Formula  Space group  Functional  net magnetization [μ_B/atom]
Fe2CoNiSb8  P-1  DFT (r2SCAN)  0.02